Simulation summary

optB88-vdW run on AgNa2O2Rb [Pnnm, no. 58], lattice fixed to that of RbNa2AuO2 finished: computed direct gap Eg,dir = 1.888 eV
r²SCAN run on Al4NP2As [Pmm2], +0.5% uniaxial strain along [001] (remark: doubtful) finished: relative permittivity εr (electronic contribution, averaged over directions) = 7.671, n∞ (orientational average) = 2.770